Simulation summary

| Formula | Symmetry | Case | Method | Remark | Result |
|---|---|---|---|---|---|
| tetragonal GaAlP2 | P-4m2 | 1/1 superlattice | PBE | - | arithmetic mean of the Voigt and Reuss shear moduli 49.11 GPa; Young's modulus E in the Hill approximation 122.2 GPa; Poisson's ratio νH in the Hill approximation 0.245; HV (empirical estimate) 7.416 GPa; speed of sound (longitudinal, polycrystalline) 6.784 km s⁻¹; transverse sound velocity vt of the polycrystalline aggregate 3.945 km s⁻¹ |
| orthorhombic Sn4Cu2AuPd | Pmm2 | 2/2 superlattice | PBE | - | average distance between Pd and its 8 nearest neighbours 2.771 Å |
| L10 PdPt | P4/mmm | 1 + 1 superlattice | revPBE | doubtful | DOS near EF (about ±0.4 eV) 1.606 states/eV per atom |
| trigonal HgZnCd2S2Se2 | P3m1 | 3/3 superlattice | PBE | - | enthalpy of formation -0.53 eV/atom |
| Ga2TeSe | - | two-dimensional (2D) nanosheet, two stacked monolayers, same orientation, tellurium over hollow sites | LDA | doubtful | CBM depth below vacuum 4.60 eV |
| molybdenum ditelluride (MoTe2) | - | two-dimensional (2D) nanosheet, 2L, parallel orientation, Te eclipsing Te | rev-vdW-DF2 | - | valence band maximum below the vacuum level 5.08 eV |
| rhombohedral NiPtCoFe | R3m | - | PET-OMat-S (machine-learned potential) | - | c11 312.6 GPa; c12 128.5 GPa; c13 111.9 GPa; c33 316.5 GPa; c44 1.80 GPa |
| Cd3ZnTeSSe2 | Pm | 3 + 3 superlattice | PBEsol | doubtful: the cells may differ in a second way, such as a distortion that only some of them made, so their differences needn't come from the stated change | mean NN distance 2.518 Å |
| cubic Fe2Al | Fd-3m | - | SCAN | - | DOS near EF (about ±0.4 eV) 0.634 states/eV per atom; spin polarisation near the Fermi level -17.98 %; largest local magnetic moment (spin contribution) 2.168 μ_B |
| cubic SnTa6Sb | Pm-3 | 1/1 superlattice | WC | doubtful | DOS near EF (about ±0.4 eV) 0.666 states/eV per atom |
| LaYBr3Cl3 | P3 | 2 + 2 superlattice | PBEsol | - | density 4.466 g/cm³; mean NN distance 2.869 Å; a 7.648 Å; c 8.425 Å; average distance between Cl and its 3 nearest neighbours 2.891 Å; average distance between Br and its 3 nearest neighbours 3.015 Å |
| cubic IrNb3 | Pm-3n | - | PET-MAD-S 1.6 (machine-learned potential) | - | enthalpy of formation -0.46 eV/atom |
| platinum disulfide (PtS2) | - | two-dimensional (2D) nanosheet, parallel-stacked bilayer, S on top of Pt | PBE+D3(BJ) | - | valence band maximum below the vacuum level 5.86 eV |
| tungsten ditelluride (WTe2) | - | two-dimensional (2D) nanosheet | LDA | - | valence band maximum below the vacuum level 4.24 eV |
| trigonal CdMgSe2 | P3m1 | - | PBE+D3 | doubtful: it includes the strain energy of another functional's geometry | enthalpy of formation -0.94 eV/atom |
| orthorhombic Si2CSn | Pmn2_1 | - | PET-OMat-S (machine-learned potential) | - | volume per atom 18.1 Å3/atom |